CrPtB [Cmcm, orthorhombic] / r2SCAN meta-GGA / product of resistivity and electron mean free path along the least favourable axis: 65.3 ×10⁻¹⁶ Ω m²
Ag3Au2Bi2 [C2/m, monoclinic] / r2SCAN meta-GGA / product of resistivity and electron mean free path along the least favourable axis: 21.5 ×10⁻¹⁶ Ω m²